{"formula": "Fe2ZrSiP", "sg": "I4mm", "xc": "r²SCAN", "volume dependence of the magnetic moment, ∂ln m/∂ln V": 22.6, "bulk modulus [GPa]": 143}
{"formula": "AuPt2Mg3La3", "sg": "P-62m", "xc": "r²SCAN", "Au 5d orbital occupancy per atom": 9.7, "band center ε_5d − E_F of occupied Au states [eV]": -5.15}